Sc-Ni-Al compound ScNiAl in P-62m by hybrid DFT (HSE06) (remark: doubtful: it includes the strain energy of another functional's geometry) => formation energy -0.7 eV/atom
indium lead telluride InPbTe in R-3m by vdW-DF2 => formation energy -0.1 eV/atom
Sc-Fe-Ru-In compound Sc2FeRuIn2 in Amm2 by MACE-MPA-0 (machine-learned potential) => formation energy -0.3 eV/atom
barium scandium gallium telluride BaScGaTe4 in P-42m by DFT (PBEsol) => formation energy -1.0 eV/atom
Y3SbTe2 in Immm by r2SCAN+D3(BJ) => formation energy -1.6 eV/atom
indium gallium aluminum arsenide InGa2Al3As6 in Pmm2 by DFT (PBEsol) => formation energy -0.3 eV/atom
Li2CdSnTe4 in I-4 by rVV10 => formation energy -0.5 eV/atom
chalcopyrite silver indium selenide in I-42d by DFT (r2SCAN) => formation energy -0.5 eV/atom; vs experiment: formation enthalpy = -241.8 kJ/mol
vanadium nickel silicide VNi2Si2 in P4/mbm by PET-OMat-S (machine-learned potential) => formation energy -0.4 eV/atom
tantalum silicide Ta5Si in R-3m by hybrid DFT (HSE06) => formation energy -0.1 eV/atom; vs experiment: Ta5Si (phase not stated): formation enthalpy = -135 kJ/mol, or -0.234 eV/atom (298 K)
AgCuGa2Te2S2 in C2 by PET-MAD-S 1.6+D3(BJ) (machine-learned potential) => formation energy -0.5 eV/atom
ZrHf3CN3 in Pm-3m by DFT (PBEsol) => formation energy -1.7 eV/atom
Mn2AlPd9 in P-3m1 by hybrid DFT (HSE06) => formation energy -0.6 eV/atom
MoTeSe in Cm by r2SCAN+rVV10 => formation energy -0.5 eV/atom
LiSi2As3 in Imm2 by SevenNet-l3i5 (machine-learned potential) => formation energy -0.2 eV/atom
Zr-Mo-Pt compound Zr2MoPt in Fm-3m by DFT (PBEsol) => formation energy -0.6 eV/atom